Within DFT-HSE06, ZrHfPt (space group P4/nmm) is found to have a DOS near EF (about ±0.2 eV) of 0.414 states/eV per atom, a Voigt–Reuss–Hill shear modulus of 64.19 GPa, a Young's modulus E in the Hill approximation of 168.9 GPa, an elastic constant C11 of 255.3 GPa, an elastic constant C12 of 109.1 GPa and an elastic constant C13 of 124.8 GPa.
MnCoP4 (space group P2/m) was studied in PBEsol+SOC, where its DOS near EF (about ±0.2 eV) equals 0.320 states/eV per atom, its largest single-site spin moment (m_max) equals 0.501 μB and its maximum absolute site-resolved orbital moment m_orb equals 0.006 μB.
Y3AlN (space group Pm-3m) (+1.6% biaxial strain in the (111) plane) was studied in DFT-PBEsol, where its DOS near EF (about ±0.2 eV) equals 0.395 states/eV per atom, its direction-averaged ωp equals 3.150 eV, its Drude ħω_p (ab-plane component) equals 3.150 eV, its Drude plasma energy ħω_p along the c axis equals 3.150 eV, its directionally averaged resistivity–mean free path product equals 22.68 10⁻¹⁶ Ω m² and its ρ0λ within the basal plane equals 22.55 10⁻¹⁶ Ω m².
Within v2-sregTM, Hf2TiSe3Te3 (space group P3m1) (+4.5% uniaxial strain along [11-20], other dimensions held) is found to have a DOS near EF (about ±0.2 eV) of 0.221 states/eV per atom.
InAuNiSn (space group P3m1) was studied in optB88-vdW, where its DOS near EF (about ±0.2 eV) equals 0.549 states/eV per atom and its mean magnitude of the group velocity on the Fermi surface equals 7.158 10⁵ m/s.
Al5N2As2Sb (space group R3m) was studied in DFT-PBEsol (remark: doubtful), where its DOS near EF (about ±0.2 eV) equals 0.178 states/eV per atom.
Within DFT (LDA), Ta4NbVC3 (space group P3m1) (remark: doubtful: the k-mesh, or the interpolation on it, may be too coarse) is found to have a DOS near EF (about ±0.2 eV) of 0.312 states/eV per atom.
Within DFT (LDA), MgLaNi2P2 (space group P-3m1) (-1.5% biaxial strain in the (11-20) plane, other dimensions held) is found to have a DOS near EF (about ±0.2 eV) of 0.442 states/eV per atom, an energy relative to the unstrained structure of 6.848 meV atom⁻¹ and an average in-plane stress (tensile positive) of -4.966 GPa.
Ti2Ag4Ni2B (space group I4/mmm) (on the lattice of Ti2Rh4Ni2B) was studied in DFT-PBEsol, where its DOS near EF (about ±0.2 eV) equals 1.173 states/eV per atom, its degree of spin polarisation around EF equals 27.43 % and its largest single-site spin moment (m_max) equals 0.807 μB.
Ge (space group Cmcm) was studied in DFT-r2SCAN, where its DOS near EF (about ±0.2 eV) equals 0.407 states/eV per atom and its mean magnitude of the group velocity on the Fermi surface equals 14.94 10⁵ m/s.
Within DFT-r2SCAN, Y2Pt2Au (space group Immm) (remark: doubtful: the average over energy may be far from the value at the Fermi level itself, and can even change the other way) is found to have a DOS near EF (about ±0.2 eV) of 0.419 states/eV per atom.
Within DFT-PBEsol, La3CoSn (space group Pm-3m) (-1.6% biaxial strain in the (111) plane) is found to have a DOS near EF (about ±0.2 eV) of 0.759 states/eV per atom, an energy relative to the unstrained structure of 5.263 meV atom⁻¹ and an average in-plane stress (tensile positive) of -1.891 GPa.